DFT results

| Crystal | Symmetry | Method | Result |
|---|---|---|---|
| triclinic KGdMo₂O₈ | - | r2SCAN shifted to the HSE06 gap | photon energy at which the direct absorption coefficient reaches 1 μm⁻¹ 4.99 eV; computed onset–gap separation (E_onset − E_gap) 0.07 eV; photon energy at which the direct absorption coefficient reaches 10 μm⁻¹ 5.17 eV; direct absorption coefficient at 589 nm 0.00 per μm; ideal solar conversion efficiency of a 0.5 micron thick PV cell without phonon-assisted absorption 0.0 % |
| Ti₂MnB₂ | P4/mbm | r²SCAN | average volume of titanium atoms by Bader partitioning 8.6 Å3; average volume of manganese atoms by Bader partitioning 12.9 Å3; average volume of boron atoms by Bader partitioning 10.8 Å3 |
| Ba₂RhIrN₂ | Pmmm | r²SCAN | shortest Ir–N bond length 1.88 Å; shortest Rh–N bond length 1.91 Å; shortest Ba–N bond length 2.85 Å |
| Y₂FeAgC | P4/mmm | r²SCAN | Fermi-level DOS projected onto Y 4d orbitals (per eV per Y atom) 0.49; Fermi-level DOS projected onto Fe 3d orbitals (per eV per Fe atom) 0.36; Fermi-level DOS projected onto Ag 4d orbitals (per eV per Ag atom) 0.040; Fermi-level DOS projected onto C 2p orbitals (per eV per C atom) 0.060 |